compound  space group  case  method  remark  result
2H-MoS$_2$  P6$_3$/mmc, #194  C substitutional on Mo  r2SCAN+rVV10 with HSE06 band edges  -  0–0 transition energy for electron capture starting from charge state 0 0.89 eV; d$_{FC}$ (electron capture, initial charge state 0) 0.07 eV; PL band width W(300 K) for electron capture by the 0 state 0.14 eV
AlN  -  Ti interstitial  DD-RSH-CAM  a lower state may be missing; this method missed its lab check on levels  0–0 transition energy for electron capture starting from charge state +3 3.63 eV; d$_{FC}$ (electron capture, initial charge state +3) 0.91 eV; avg. phonon energy (e⁻ capture at q = +3) 93 meV; lower bound on the Huang–Rhys factor S for electron capture in charge state +3 9.8; classical barrier height E$_b$ for radiationless electron capture at defect charge +3 2.06 eV; peak photon energy emitted if electron capture by the +3 charge state is radiative 2.73 eV
InN  -  Mo interstitial  DD-RSH-CAM  an unsure finite-size correction; a lower state may be missing; the guest may have taken a host atom's site; a charge may not be stable; this method missed its lab check on levels  0–0 transition energy for hole capture starting from charge state +5 0.16 eV; d$_{FC}$ (hole capture, initial charge state +5) 0.58 eV; mean phonon energy ħω for hole capture at q = +5 81 meV; Huang–Rhys factor (lower bound) for hole capture in the +5 charge state 7.2; classical activation energy for non-radiative capture of a hole by the defect with charge +5 0.08 eV
monoclinic As2Se3  P21/c  Na on As's site, on the 4e site with 3 Se neighbours at a mean 2.42 Å  r2SCAN+rVV10 with HSE06 band edges  -  0–0 transition energy for hole capture starting from charge state -2 1.01 eV; d$_{FC}$ (hole capture, initial charge state -2) 0.18 eV; mean phonon energy ħω for hole capture at q = -2 17 meV; Huang–Rhys factor (lower bound) for hole capture in the -2 charge state 10.6; classical activation energy for non-radiative capture of a hole by the defect with charge -2 0.93 eV; emission FWHM at 300 K for hole capture in charge state -2 0.23 eV
α-Al2O3  R-3c  interstitial N  HSE06 hybrid DFT  a lower state may be missing; this method missed its lab check on levels  0–0 transition energy for electron capture starting from charge state 0 4.27 eV; d$_{FC}$ (electron capture, initial charge state 0) 1.96 eV; avg. phonon energy (e⁻ capture at q = 0) 90 meV; lower bound on the Huang–Rhys factor S for electron capture in charge state 0 21.8; classical barrier height E$_b$ for radiationless electron capture at defect charge 0 0.68 eV; peak photon energy emitted if electron capture by the 0 charge state is radiative 2.31 eV
rhombohedral YOF  R$\bar{3}$m, #166  Ru interstitial  r2SCAN with HSE06 band edges  a lower state may be missing  0–0 transition energy for hole capture starting from charge state +1 3.94 eV; d$_{FC}$ (hole capture, initial charge state +1) 1.47 eV; mean phonon energy ħω for hole capture at q = +1 54 meV; Huang–Rhys factor (lower bound) for hole capture in the +1 charge state 27.3; classical activation energy for non-radiative capture of a hole by the defect with charge +1 1.04 eV; emission FWHM at 300 K for hole capture in charge state +1 0.75 eV
monoclinic YAl$_3$N$_4$  Cm, #8  La substitutional on Y, alloy with an ordered atomic arrangement  HSE06 hybrid DFT  -  0–0 transition energy for electron capture starting from charge state +1 3.23 eV; d$_{FC}$ (electron capture, initial charge state +1) 0.84 eV; avg. phonon energy (e⁻ capture at q = +1) 68 meV; lower bound on the Huang–Rhys factor S for electron capture in charge state +1 12.3; classical barrier height E$_b$ for radiationless electron capture at defect charge +1 1.69 eV; peak photon energy emitted if electron capture by the +1 charge state is radiative 2.39 eV
GaN  -  Ce substitutional on Ga  r2SCAN with HSE06 band edges  not checked against measurements  0–0 transition energy for hole capture starting from charge state 0 2.29 eV; d$_{FC}$ (hole capture, initial charge state 0) 0.39 eV; mean phonon energy ħω for hole capture at q = 0 76 meV; Huang–Rhys factor (lower bound) for hole capture in the 0 charge state 5.1; classical activation energy for non-radiative capture of a hole by the defect with charge 0 2.32 eV; emission FWHM at 300 K for hole capture in charge state 0 0.43 eV
2H-MoSe$_2$  P6$_3$/mmc, #194  Zn substitutional on Mo  HSE06 hybrid DFT  -  0–0 transition energy for hole capture starting from charge state -2 1.11 eV; d$_{FC}$ (hole capture, initial charge state -2) 0.06 eV; E$_{em}$ (radiative h⁺ capture, initial charge -2) 1.05 eV; emission FWHM at 300 K for hole capture in charge state -2 0.13 eV
tungstenite (WS$_2$)  P6$_3$/mmc, #194  Br substitutional on S  DD-RSH-CAM  this method missed its lab check on levels  0–0 transition energy for hole capture starting from charge state 0 1.11 eV; d$_{FC}$ (hole capture, initial charge state 0) 0.27 eV; mean phonon energy ħω for hole capture at q = 0 21 meV; Huang–Rhys factor (lower bound) for hole capture in the 0 charge state 12.7; classical activation energy for non-radiative capture of a hole by the defect with charge 0 0.66 eV; E$_{em}$ (radiative h⁺ capture, initial charge 0) 0.84 eV
diamond (C)  -  Cl interstitial  DD-RSH-CAM  a lower state may be missing; this method missed its lab check on levels  0–0 transition energy for hole capture starting from charge state -1 3.22 eV; d$_{FC}$ (hole capture, initial charge state -1) 0.17 eV; mean phonon energy ħω for hole capture at q = -1 121 meV; Huang–Rhys factor (lower bound) for hole capture in the -1 charge state 1.4; classical activation energy for non-radiative capture of a hole by the defect with charge -1 13.32 eV; E$_{em}$ (radiative h⁺ capture, initial charge -1) 3.04 eV
ceria (CeO$_2$)  Fm$\bar{3}$m, #225  W interstitial  r2SCAN with HSE06 band edges  a lower state may be missing; an unsure finite-size correction; a charge may not be stable  0–0 transition energy for hole capture starting from charge state +3 1.90 eV; d$_{FC}$ (hole capture, initial charge state +3) 0.45 eV; mean phonon energy ħω for hole capture at q = +3 52 meV; Huang–Rhys factor (lower bound) for hole capture in the +3 charge state 8.6; classical activation energy for non-radiative capture of a hole by the defect with charge +3 1.16 eV; emission FWHM at 300 K for hole capture in charge state +3 0.41 eV
MgAl$_2$O$_4$ spinel  Fd$\bar{3}$m, #227  Mo substitutional on Mg  HSE06 hybrid DFT  -  0–0 transition energy for hole capture starting from charge state +1 3.98 eV; d$_{FC}$ (hole capture, initial charge state +1) 1.37 eV; mean phonon energy ħω for hole capture at q = +1 86 meV; Huang–Rhys factor (lower bound) for hole capture in the +1 charge state 15.8; classical activation energy for non-radiative capture of a hole by the defect with charge +1 1.25 eV; E$_{em}$ (radiative h⁺ capture, initial charge +1) 2.62 eV
wurtzite CdSe  P63mc  interstitial W  DD-RSH-CAM  a lower state may be missing; this method missed its lab check on levels  0–0 transition energy for hole capture starting from charge state +2 1.72 eV; d$_{FC}$ (hole capture, initial charge state +2) 0.63 eV; mean phonon energy ħω for hole capture at q = +2 15 meV; Huang–Rhys factor (lower bound) for hole capture in the +2 charge state 40.9; classical activation energy for non-radiative capture of a hole by the defect with charge +2 0.47 eV; E$_{em}$ (radiative h⁺ capture, initial charge +2) 1.09 eV
macedonite (PbTiO$_3$)  -  Cr substitutional on Pb  r2SCAN with HSE06 band edges  this method missed its lab check on levels  0–0 transition energy for hole capture starting from charge state 0 1.55 eV; d$_{FC}$ (hole capture, initial charge state 0) 1.08 eV; mean phonon energy ħω for hole capture at q = 0 54 meV; classical activation energy for non-radiative capture of a hole by the defect with charge 0 0.05 eV
α-Ga$_2$O$_3$  R$\bar{3}$c, #167  Ag substitutional on Ga  DD-RSH-CAM  -  0–0 transition energy for hole capture starting from charge state -1 3.04 eV; d$_{FC}$ (hole capture, initial charge state -1) 1.02 eV; mean phonon energy ħω for hole capture at q = -1 58 meV; Huang–Rhys factor (lower bound) for hole capture in the -1 charge state 17.6; classical activation energy for non-radiative capture of a hole by the defect with charge -1 1.00 eV; E$_{em}$ (radiative h⁺ capture, initial charge -1) 2.02 eV